Computed values

[r²SCAN+rVV10 shifted to the HSE06 gap] C16H12N2S4 (P-1): refractive index at 589 nm nearly normal to the bc plane = 1.62, n(589 nm) at 21° from c = 2.06, real part of the refractive index at 589 nm with the electric field 10° off the b axis = 2.39
[r²SCAN] Ba2Sr8Ir (C2/m), 193Ir Mössbauer spectrum: isomer shift (IS) at the Ir site relative to Ir metal = 3.16 mm/s